At the RPBE at r2SCAN's lattice level, the complex formed by a fluorine interstitial and substitutional carbon in diamond cubic silicon (charge -1, Cs but nearly C2v symmetry, local vibrational mode: the 2nd highest of 3) shows a harmonic mode frequency ω (64-site supercell, Brillouin zone sampled at one point) of 634 cm⁻¹.

According to rev-vdW-DF2, the band of the rock of CH3 bonded to N (mixed with the umbrella of CH3 bonded to Si; the highest in wavenumber of 4 such; one mode per cell) at the reacting site before the step O-H* + O-SiMe2(NMe2)* → (O)2SiMe2* + HNMe2 (earlier: SiMe2(NMe2)2 binds at O-H and loses NMe2 as HNMe2) on amorphous SiO2 surface carrying 4.1 × 10¹⁴ OH/cm² (1.5 nm² surface cell) (remark: such values missed their lab check in r2SCAN+rVV10; one small patch, and a learned potential made the glass) has a harmonic frequency ω of 1249 cm⁻¹.